DFT results

Sr4ZnCuO6 [C2/m] was studied in DFT-PBEsol, where its total magnetic moment per atom equals 0.08 Bohr magnetons per atom. CaRu2BGe2 [#123] was studied in SOGGA, where its mean atomic volume equals 15.4 A^3/atom. Within DFT-r2SCAN, BaCdF4 [#36] (fixed BaMgF4 cell) is found to have a lowest zone-center optical phonon frequency (negative if imaginary) of 41.91 cm-1, an average high-frequency dielectric constant of 2.549 and a long-wavelength index of refraction (isotropic average) of 1.597. K2PbSe2O8 [#166] (biaxially strained by -2.4% in the (11-20) plane, cell otherwise fixed) was studied in DFT-HSE06, where its calculated band gap equals 5.31 eV.